Calculated properties

With a collision-limit estimate on ωB97M-V//PBE0-D3(BJ), we obtain for the gas-phase reaction Fe(CO)4(N2) → Fe(CO)4 + N2 (remark: not checked against measurements; unsure, as CCSD(T) disagrees; a ground state's spin is unsure; at the collision or kT/h limit) a log10 of an upper bound on the high-pressure rate constant in s⁻¹ (200 °C) of 13.0, a log10 of an upper bound on the high-pressure rate constant in s⁻¹ (300 °C) of 13.1 and a log10 of an upper bound on the high-pressure rate constant in s⁻¹ (400 °C) of 13.1. With a collision-limit estimate on ωB97M-V//PBE0-D3(BJ), we obtain for the gas-phase reaction Co(CO)4 → Co(CO)3 + CO (remark: not checked against measurements; unsure, as CCSD(T) disagrees) a log10 of an upper bound on the high-pressure rate constant in s⁻¹ (200 °C) of 6.2, a log10 of an upper bound on the high-pressure rate constant in s⁻¹ (300 °C) of 8.2 and a log10 of an upper bound on the high-pressure rate constant in s⁻¹ (400 °C) of 9.6. Calculations on the gas-phase reaction ScCl2(OEt) → ScCl2 + OEt with a collision-limit estimate on PBE0-D3(BJ) (remark: not checked against measurements) yield a log10 of an upper bound on the high-pressure rate constant in s⁻¹ (200 °C) of -33.0, a log10 of an upper bound on the high-pressure rate constant in s⁻¹ (300 °C) of -24.0 and a log10 of an upper bound on the high-pressure rate constant in s⁻¹ (400 °C) of -17.6. Calculations on the gas-phase reaction Ir(acac)(chd) → Ir(acac) + chd (acac: acetylacetonato, chd: 1,3-cyclohexadiene) with a collision-limit estimate on ωB97M(2)//PBE0-D3(BJ) (remark: not checked against measurements) yield a log10 of an upper bound on the high-pressure rate constant in s⁻¹ (200 °C) of -28.1, a log10 of an upper bound on the high-pressure rate constant in s⁻¹ (300 °C) of -19.7 and a log10 of an upper bound on the high-pressure rate constant in s⁻¹ (400 °C) of -13.8. Calculations on the gas-phase reaction Ge(OMe)4 → Ge(OMe)3 + OMe with a collision-limit estimate on ωB97M(2)//PBE0-D3(BJ) (remark: not checked against measurements) yield a log10 of an upper bound on the high-pressure rate constant in s⁻¹ (200 °C) of -22.9, a log10 of an upper bound on the high-pressure rate constant in s⁻¹ (300 °C) of -15.5 and a log10 of an upper bound on the high-pressure rate constant in s⁻¹ (400 °C) of -10.3. With a collision-limit estimate on PBE0-D3(BJ), we obtain for the gas-phase reaction GaH2(NH2) → GaH2 + NH2 (remark: not checked against measurements) a log10 of an upper bound on the high-pressure rate constant in s⁻¹ (200 °C) of -23.9, a log10 of an upper bound on the high-pressure rate constant in s⁻¹ (300 °C) of -16.6 and a log10 of an upper bound on the high-pressure rate constant in s⁻¹ (400 °C) of -11.5. Calculations on the gas-phase reaction SnH2(CO) → SnH2 + CO with a collision-limit estimate on PBE0-D3(BJ) (remark: not checked against measurements) yield a log10 of an upper bound on the high-pressure rate constant in s⁻¹ (200 °C) of 10.0, a log10 of an upper bound on the high-pressure rate constant in s⁻¹ (300 °C) of 11.0 and a log10 of an upper bound on the high-pressure rate constant in s⁻¹ (400 °C) of 11.7. With a collision-limit estimate on r2SCAN-D4//PBE0-D3(BJ), we obtain for the gas-phase reaction Li(dmae) → Li + dmae (dmae: 2-dimethylaminoethoxo) (remark: not checked against measurements) a log10 of an upper bound on the high-pressure rate constant in s⁻¹ (200 °C) of -23.5, a log10 of an upper bound on the high-pressure rate constant in s⁻¹ (300 °C) of -16.5 and a log10 of an upper bound on the high-pressure rate constant in s⁻¹ (400 °C) of -11.5.